DFT results

Sc2ZrO(10-10) (P6_3/mmc), 13.6 Å thick film by HSE06 → work function 2.78 eV
Ni6GaAl5 (Cmmm), (010) surface, 6.1 Å film by LDA → work function 4.78 eV
SiBiTe3, substitutional Sn impurity at the Bi site (Sn_Bi) in a sheet, 16.7% Sn substitution by PBEsol (remark: doubtful) → work function 4.80 eV
TaRh2(001) (Pnma), 16.5 Å thick film by HISS → work function 4.31 eV